DFT results

Formula, Symmetry, Theory, Result
CaW₂Si₂C, #123, r²SCAN, Fermi-level density of states 0.42 per eV per atom
TaNb₁₄Pt, #65, r²SCAN, cell volume per atom 17.7 A^3/atom